DD-r2SCANH run on CSe₂ [Cmce], at 6 GPa finished: calculated direct band gap = 1.852 eV
HSE06 run on ordered Hg₀.₂Mg₀.₈Se₀.₄Te₀.₆ [R3m], +1.6% [11-20] uniaxial strain, lateral dimensions fixed finished: calculated direct band gap = 1.486 eV, directionally averaged hole effective mass (harmonic mean) = 0.311 mₑ
HSE06 run on Zn₄Cd₂S₅Se [P3m1] finished: calculated direct band gap = 1.653 eV
PBEsol run on Sr2Ag2Bi2Se3S3 [Pm] finished: calculated direct band gap = 0.999 eV
r2SCAN run on Cs3Rb3Bi2 [P3m1], +1.6% biaxial strain in the (0001) plane finished: calculated direct band gap = 0.338 eV
HSE06+D3(BJ) run on C₃H₆S [P2₁/c], at 1.5 GPa finished: calculated direct band gap = 2.926 eV, directionally averaged hole effective mass (harmonic mean) = 2.426 mₑ
PBEsol run on double perovskite NbLa₂LiO₆ finished: calculated direct band gap = 3.546 eV
HSE06 run on Cs₂GeI₄ [I4/mmm] finished: calculated direct band gap = 1.244 eV
MS0 run on MgBaSeSO₈ [R3], at 5 GPa finished: calculated direct band gap = 5.374 eV
evGW@r2SCAN run on InKP₂S₇ [C2], at 1 GPa finished: calculated direct band gap = 4.123 eV
HSE06 run on ScSb₃Se₄Te₂, two-dimensional crystal finished: calculated direct band gap = 1.609 eV
LDA+U run on cubic perovskite TiPbO₃ finished: calculated direct band gap = 1.908 eV
optB88-vdW run on 1T-PtS₂ [P-3m1], [11-20]–[0001] shear strain: +2.25% finished: calculated direct band gap = 0.730 eV
r2SCANh run on ZrBi₂CaO₆ [R3] finished: calculated direct band gap = 4.428 eV
TASK run on Al₇P₆Sb [Cm], at 0.5 GPa finished: calculated direct band gap = 1.267 eV
DD-RSH-CAM run on AlPGeS [P3m1], using the AlPSiS cell parameters finished: calculated direct band gap = 2.879 eV